| Compound | Method | O-B bond length in the transition state (breaking bond) [angstrom] | Absolute value of the transition-state imaginary frequency, frozen slab [1/cm] | net Bader charge of the adsorbate at the transition state [e] | ZPE(TS) − ZPE(reactant state) [eV] |
|---|---|---|---|---|---|
| OBO* dissociation to BO* + O* at the (0001) surface of ruthenium | rev-vdW-DF2 | 1.82 | 436 | -0.95 | -0.05 |